Simulation summary

Calculations on Sc3AlN4 (space group No. 139) with PBEsol yield a volume of 10.5 Å³/atom. Calculations on CdInPSe (space group No. 160) with r²SCAN yield a bulk modulus of 60 GPa. With PBEsol, we obtain for Fr6H2BrCl3 (space group No. 8) (-1.5% biaxial strain in the (100) plane) (remark: without LO-TO splitting) a highest zone-center phonon frequency of 560 cm-1. With PET-MAD-S 1.6+D3(BJ) (machine-learned potential), we obtain for TiSn3S3Se5 (space group No. 156) (+1.6% uniaxial strain along [1-100]) a lowest optical phonon at the zone centre (negative if imaginary) of 15.61 cm⁻¹. With r²SCAN, we obtain for Al5N2As3 (space group No. 160) (on the lattice of Ga5N2As3) a mean distance to the nearest neighbour of 2.142 Å and a mean distance from the Al site to its first shell of neighbours of 2.239 Å. Calculations on NbMoAg2Al4 (space group P-4m2) with MS-PBEl yield a volume of 16.0 Å³/atom. With PET-OMAD-S (machine-learned potential), we obtain for Mg4Al (space group No. 71) (remark: without LO-TO splitting) a highest zone-center phonon frequency of 243 cm-1. With MS1, we obtain for Sr2RuAlO6 (space group No. 225) (+1.5% biaxial strain in the (001) plane) (remark: not the ground state) a volume of 11.8 Å³/atom. With r²SCAN, we obtain for Mg3Zn2O5 (space group No. 166) a formation energy of -2.45 eV/atom. With PBEsol, we obtain for Na2LaBiSe4 (space group No. 10) a bulk modulus of 36 GPa. With mBEEF, we obtain for TiNb2RuN4 (space group Pmm2) a formation energy of -0.86 eV/atom. With HSE06, we obtain for BaBO3 (space group No. 1) (at 3 GPa) a calculated band gap of 5.10 eV. With PET-OMat-S+D3(BJ) (machine-learned potential), we obtain for In2Ga4AsP3Sb2 (space group C2) a bulk modulus of 60 GPa. With MS0, we obtain for LaCuGe2Si (space group I4mm) (remark: doubtful: it includes the strain energy of another functional's geometry) a formation energy of -0.41 eV/atom. Calculations on Ti2SiC (space group P4/mmm) (-1% uniaxial strain along [100]) with HSE06 yield a volume of 13.0 Å³/atom. Calculations on Fe2Pt3 (space group No. 139) (on the lattice of Fe2Ni3) with PBEsol yield a lowest optical phonon at the zone centre (negative if imaginary) of 120.5 cm⁻¹.